Computed values

α-cristobalite SiO2(101) with 4.9 single silanols per nm², band of the Si-O stretch of O bonded to Si and Sn (mixed with the Sn-O stretch of O bonded to Si and Sn; one mode per cell) at the reacting site after the step Sn-O-H* + HfCl4 → Sn-O-HfCl3* + HCl (earlier: SnCl4 binds at O-H and loses Cl as HCl, then H2O replaces the grafted group's Cl with OH, releasing HCl (three times)), 1.6 nm² cell by PBEsol (remark: not checked against measurements; the product may have lower forms) -> infrared intensity (per cell, field normal to the surface) 260 km/mol
clean (0001) surface of ruthenium, band of the skeletal bend at CH bonded to two C and Ru (the lower in wavenumber of 2 such; one mode per cell) at the reacting site before the step C5H5* → C5H4* + H* (earlier: Cp is adsorbed alone), 1.0 nm² cell by PBEsol (remark: not checked against measurements) -> infrared intensity (per cell, field normal to the surface) 0.0 km/mol
Si(110) covered with hydrogen except at the reacting site, band of the rock of SiH2 bonded to Cl and Ge (one mode per cell) at the reacting site after the step SiH2Cl2(g) → SiH2Cl* + Cl* (at two bonded surface atoms (bare Si and bare Ge)), 1.3 nm² cell by PBEsol (remark: not checked against measurements; the product may have lower forms; rough, from few k-points) -> infrared intensity (per cell, summed over both in-plane directions) 0.4 km/mol
clean β-Si3N4(0001) surface, band of the antisymmetric C-H stretch of CH3 bonded to N (the highest in wavenumber of 3 such; one mode per cell) at the reacting site after the step SiMe3(NMe2) → SiMe3* + NMe2*, 1.5 nm² cell by rev-vdW-DF2 (remark: not checked against measurements; the product may have lower forms) -> infrared intensity (per cell, field normal to the surface) 0.1 km/mol
amorphous InGaZnO4 with 6.9 OH per nm², band of the bend of OH bonded to Ga (mixed with the bend of OH bonded to two Zn; the higher in wavenumber of 2 such; one mode per cell) at the reacting site before the step O-H* + O-AlMe2* → (O)2AlMe* + CH4 (earlier: AlMe3 monomer binds at O-H and loses Me as CH4), 1.2 nm² cell by PBEsol (remark: not checked against measurements; one small patch, and a learned potential made the glass; rough, from few k-points) -> infrared intensity (per cell, summed over both in-plane directions) 300 km/mol
m-HfO2(001), aminated, with bridging NH2 and bridging OH densities of 3.8 and 3.8 per nm² respectively, band of the bend of OH bonded to two Hf (the 3rd highest in wavenumber of 3 such; 2 modes per cell) at the reacting site after the step N-H* + MoO2Cl2 → N-MoO2Cl* + HCl, 1.1 nm² cell by PBEsol (remark: not checked against measurements; the product may have lower forms) -> infrared intensity (per cell, field normal to the surface) 18 km/mol
H-saturated Ge(100)-2×1 (two H per dimer, one on each Ge), band of the rock of CH3 bonded to C (mixed with the rock of CH2 bonded to C and N; the 2nd highest in wavenumber of 3 such; one mode per cell) at the reacting site after the step Ge-H* + Hf(NEtMe)4 → Ge-Hf(NEtMe)3* + HNEtMe, 1.3 nm² cell by PBEsol (remark: not checked against measurements; the product may have lower forms) -> infrared intensity (per cell, field normal to the surface) 0.1 km/mol
bare β-Ga2O3(010), band of the symmetric Mo-O stretch of O bonded to Ga and Mo (mixed with the Ga-O stretch of O bonded to Ga and Mo; one mode per cell) at the reacting site after the step MoO2Cl2 → MoO2Cl* + Cl*, 1.4 nm² cell by PBEsol (remark: not checked against measurements; other bonds also changed, which the equation doesn't show; the product may have lower forms; rough, from few k-points) -> infrared intensity (per cell, summed over both in-plane directions) 7.5 km/mol